Crystal & Symmetry & Case & Theory & Remark & Result \\
\hline
BaCuAlSi$_2$ & #119 & - & HISS & - & electronic density of states near the Fermi level (within about 0.2 eV) 0.142 states/eV per atom \\
BeZn$_2$CdS$_4$ & #111 & fixed BeZn$_2$CdSe$_4$ cell & r2SCAN meta-GGA & - & frequency of the lowest Γ-point optical mode (negative values denote imaginary frequencies) 76.31 cm⁻¹; ε$_∞$ (isotropic average) 5.376; orientationally averaged refractive index in the long-wavelength limit 2.319; refractive index difference n$_e$ − n$_o$ -0.018 \\
Pb$_4$SnSTe$_4$ & #166 & ε$_{biax}$ = +1% in the (10$\bar{1}$0) plane & HSE06 hybrid DFT & - & lattice strain Δd/d$_0$ of the (10$\bar{1}$0) planes -0.842 % \\
In2Ga2PSb3 & Cm & at 4.5 GPa & DFT (PBEsol) & - & computed minimum direct energy gap 0.326 eV \\
RbAu & #225 & fixed CsAu cell & LC-ωPBE & - & computed band gap E$_g$ 7.0 eV \\
TaMo$_4$ & #139 & - & rev-vdW-DF2 & - & electronic density of states near the Fermi level (within about 0.2 eV) 0.442 states/eV per atom \\
rhombohedral Sb$_2$Te$_3$ & #166 & ε_[1$\bar{1}$00] = +0.8%, uniaxial & rVV10 & - & frequency of the lowest Γ-point optical mode (negative values denote imaginary frequencies) 45.46 cm⁻¹ \\
Ba$_2$MgO$_3$ & #71 & - & PBEsol+D3(BJ) & doubtful & directionally averaged hole effective mass (harmonic mean) 1.387 mₑ \\
Ti3Ru & Cmcm & - & HSE06 hybrid DFT & - & computed band gap E$_g$ 0.0 eV \\
L12 TaRh$_3$ & #221 & ε_[110] = -2.4%, uniaxial & HSE06 hybrid DFT & without LO-TO splitting & highest Γ-point phonon frequency 268 cm⁻¹ \\
Zn4SSe2Te & R3m & - & HISS+SOC & - & computed band gap E$_g$ 0.0 eV \\
NaBiSSe & #160 & - & DFT-LDA & - & computed minimum direct energy gap 1.307 eV \\